At the r2SCAN+rVV10//rev-vdW-DF2 level, AlHF/CoAl(110) with mixed Al/Co termination (remark: the same calculation in rev-vdW-DF2 missed its lab check; the slab's lower magnetic state isn't used) shows a formation energy with respect to solid Al and gas-phase HF of -3.65 eV.
At the RPBE//rev-vdW-DF2 level, Co(CH3NC(CH3)NCH2) adsorbed on Co/Si-terminated CoSi(100) precovered with 6.8 SiCl per nm² (1.17 nm² cell) (remark: the same calculation in rev-vdW-DF2 missed its lab check on clean surfaces; the layer has a lower arrangement that the search missed) shows an E_f (vs. Co(s), CH4(g), NH3(g), H2(g)) of 6.94 eV.
According to r2SCAN+rVV10//rev-vdW-DF2, H adatom on Rh(111) precovered with 4.0 CH3C per nm² (1.01 nm² surface supercell) (remark: the same calculation in rev-vdW-DF2 missed its lab check on clean surfaces; the slab's lower magnetic state isn't used) has a formation energy referenced to gas-phase H2 of -0.65 eV and a coverage-induced change in adsorption energy from the clean surface (positive if weaker) of -0.01 eV.
At the HSE06 (relaxed in HSE06) level, O interstitial in amorphous InGaZnO4 (at a site where it rests at charge 0 as a peroxide ion, with O bonded to Zn at 1.95 Å, Zn at 2.06 Å, and O bonded to Ga at 1.90 Å, In at 2.32 Å, Fermi level at the conduction band minimum, against ½O2) (remark: a learned potential made the glass; not checked against measurements, and a related check on crystals missed; one site in one model) shows a formation energy at charge 0 of 0.65 eV, a formation energy at charge -1 of 0.69 eV and a formation energy at charge -2 of -0.87 eV.
According to optB88-vdW//rev-vdW-DF2, Zn(iPr-amd) adsorbed on Cu(111) (iPr-amd: N,N'-diisopropylacetamidinate) (remark: the same calculation in rev-vdW-DF2 missed its lab check) has an E_f (vs. Zn(s), CH4(g), NH3(g), H2(g)) of 5.37 eV.
At the rev-vdW-DF2 level, MoHCp2 adsorbed on Mo(321) (remark: this method missed its lab check; some starts fell apart, so it may be short-lived) shows a ΔE_f (vs. Mo(s), CH4(g), H2(g)) of 6.90 eV.
At the HISS level, interstitial oxygen in amorphous gallium zinc oxide (Ga:Zn = 5:1) (Fermi level at the CBM, chemical potential set by ½O2, site forming a peroxide-type O–O dimer in the 0 charge state, with Ga neighbors at 1.94 and 2.03 Å from one atom and 1.91 and 2.08 Å from the other) (remark: a learned potential made the glass; not checked against measurements, and a related check on crystals missed; one site in one model) shows a formation energy at charge 0 of 1.15 eV and a formation energy at charge -2 of -3.33 eV.
At the RPBE//rev-vdW-DF2 level, CN adsorbed on Al/Ni-terminated NiAl(110) precovered with 6.4 CN per nm² (0.94 nm² surface supercell) (remark: the same calculation in rev-vdW-DF2 missed its lab check on clean surfaces; the layer rearranges into a higher form than its reference, and a lower one may exist) shows a formation energy taking CH4(g), NH3(g) and H2(g) as reference states of 3.50 eV and a coverage-induced change in adsorption energy from the clean surface (positive if weaker) of 0.53 eV.
According to DD-PBE0, nitrogen substituting for oxygen in amorphous indium gallium zinc oxide (In:Ga:Zn = 3:1:1) (in place of an O atom that was bonded to Zn at 1.91 and 1.94 Å and In at 2.10 Å, Fermi level at the bottom of the conduction band, with 1/2 N2 and 1/2 O2 as references) (remark: a learned potential made the glass; not checked against measurements, and a related check on crystals missed; one site in one model; may include the glass's own relaxation) has a formation energy at charge -1 of 3.99 eV.
According to r²SCAN, a peroxide O-O bond arising from self-trapping of holes (net charge +2) in amorphous In-Ga-Zn-O with [In]:[Ga]:[Zn] = 1:1:2 (on atoms up to a few Å from an O site at the VB top, whose original bonds to Zn measured 1.83, 1.91 and 1.92 Å, Fermi level at the CB bottom, compared with the defect-free film) (remark: a learned potential made the glass; not checked against measurements, and a related check on crystals missed; one site in one model; the holes would rather be in the valence band) has a formation energy at charge +2 of 3.33 eV.
At the HISS level, a near-interface N vacancy in SiO2/Si3N4 (6.2 Å into the amorphous Si3N4 from interface 2, site bonded to 3 Si, E_F at the VBM of amorphous Si3N4, vs. N2 molecules) (remark: one site in one model; includes a wider rearrangement of the stack; not converged with the cell's size; not checked against measurements) shows a formation energy of the defect with charge q = +3 of -0.13 eV.
At the RPBE//rev-vdW-DF2 level, CH2 adsorbed on Hf/N-terminated HfN(100) (remark: the same calculation in rev-vdW-DF2 missed its lab check; the program warned about an electronic state) shows a formation energy referenced to gas-phase CH4 and H2 of 1.37 eV.
At the r2SCAN+rVV10//rev-vdW-DF2 level, Ru(cod)(CO) adsorbed on Ru(0001) (cod: 1,5-cyclooctadiene) (remark: the same calculation in rev-vdW-DF2 missed its lab check) shows an E_f (vs. Ru(s), CH4(g), H2O(g), H2(g)) of 8.74 eV.
At the HSE level, near-interfacial H_i defect in an a-HfO2/a-InGaZn4O7 stack (0.7 Å from interface 2 on the amorphous HfO2 side, bonded to 1 O when charged +1 and to 1 In + 1 Zn when charged -1, E_F at the valence-band top of amorphous InGaZn4O7, relative to molecular H2) (remark: one site in one model; not checked against measurements) shows a formation energy of the defect with charge q = +1 of -3.66 eV.
According to r2SCAN+rVV10//rev-vdW-DF2, Ti(HCl)CpN adsorbed on N/Ti-terminated TiN(100) (remark: the same calculation in rev-vdW-DF2 missed its lab check; some starts fell apart, so it may be short-lived) has a ΔE_f (vs. Ti(s), CH4(g), HCl(g), NH3(g), H2(g)) of 8.20 eV.
At the HSE level, nitrogen substituting for oxygen in amorphous indium gallium zinc oxide (In:Ga:Zn = 4:2:3) (E_F at CBM, vs. ½N2 and ½O2, original O-site coordination: 1 Zn (2.08 Å) + 3 In (2.11, 2.18, 2.21 Å)) (remark: a learned potential made the glass; not checked against measurements, and a related check on crystals missed; a single hole may be bound too weakly; one site in one model) shows a formation energy at charge 0 of 4.96 eV.
At the HISS level, F on O's site in amorphous In-Ga-Zn oxide (In:Ga:Zn = 10:1:1) (at an O site originally bonded to In at 2.08 Å, Zn at 2.09 Å, In at 2.11 Å, In at 2.52 Å, Fermi level at the conduction band minimum, against ½F2 and ½O2) (remark: a learned potential made the glass; not checked against measurements; one site in one model; may include the glass's own relaxation) shows a formation energy at charge +1 of -1.30 eV.
At the optB88-vdW//rev-vdW-DF2 level, CHCCHC/Co(0001) (remark: the same calculation in rev-vdW-DF2 missed its lab check) shows a formation energy referenced to gas-phase CH4 and H2 of 4.78 eV.
At the rev-vdW-DF2 level, HCO on F-precovered Ir(111) (13.6 F/nm²) (1.03 nm² surface supercell) (remark: this method missed its lab check on clean surfaces) shows a formation energy taking CH4(g), H2O(g) and H2(g) as reference states of 0.74 eV and a coverage-induced change in adsorption energy from the clean surface (positive if weaker) of -0.40 eV.
According to r2SCAN+rVV10//rev-vdW-DF2, SiI adsorbed on Si-terminated TiSi(210) (axes b < c < a) (remark: the same calculation in rev-vdW-DF2 missed its lab check) has a formation energy taking SiH4(g), HI(g) and H2(g) as reference states of -1.20 eV.
According to rev-vdW-DF2, SiFI2 on Si-terminated NbSi2(10-12) (remark: this method missed its lab check; some starts fell apart, so it may be short-lived) has an energy of formation from HF(g), SiH4(g), HI(g) and H2(g) of -3.88 eV.
At the r²SCAN level, interstitial molecular O2 in amorphous gallium zinc oxide (Ga:Zn = 1:5) (site: beside a void, species at charge 0: triplet O2, metal bonds: Zn at 2.49 Å for one O and none for the other, Fermi level: CBM, reference: O2 gas) (remark: a learned potential made the glass; not checked against measurements, and a related check on crystals missed; without dispersion; one site in one model) shows a formation energy at charge 0 of 0.10 eV, a formation energy at charge -1 of -0.17 eV and a formation energy at charge -2 of -0.36 eV.
At the RPBE//rev-vdW-DF2 level, SiCl2OCH(CH2N(CH3)2)(CH3) adsorbed on Si-terminated NiSi2(111) (remark: the same calculation in rev-vdW-DF2 missed its lab check) shows a formation energy (against CH4(g), NH3(g), H2O(g), SiH4(g), HCl(g) and H2(g)) of 3.77 eV.
According to HSE, N on O's site in amorphous In-Ga oxide (In:Ga = 1:2) (mean over 3 sites with 4 Ga around the defect's anion, Fermi level at the conduction band minimum, against ½N2 and ½O2) (remark: a learned potential made the glass; not checked against measurements, and a related check on crystals missed) has a formation energy at charge -1 of 3.71 eV.